Computed values

Tl2CdSnTe4 (I-42m) by SevenNet-0 (machine-learned potential) → formation energy from the elements -0.3 eV/atom
indium aluminum oxide InAlO3 (R3c, rhombohedral) by RPBE (remark: doubtful: it includes the strain energy of another functional's geometry) → formation energy from the elements -2.0 eV/atom
ZrGeSi (Fdd2, orthorhombic) by PET-OMat-S (machine-learned potential) → formation energy from the elements -0.5 eV/atom
MgZn2CdO4 (Pm) by PBEsol → formation energy from the elements -1.6 eV/atom
Cd2SiO4 (Pbam, orthorhombic) by r2SCAN → formation energy from the elements -1.9 eV/atom
Fe-Co-Pd compound FeCo2Pd (P4mm, tetragonal) by PBE → formation energy from the elements 0.0 eV/atom
cubic K2HfCl6 by LDA (remark: doubtful: it includes the strain energy of another functional's geometry) → formation energy from the elements -2.1 eV/atom [lab value: formation enthalpy = -1957 kJ/mol (298 K)]
barium tin lead sulfide Ba4Sn3PbS8 (P1, triclinic) by LDA → formation energy from the elements -1.5 eV/atom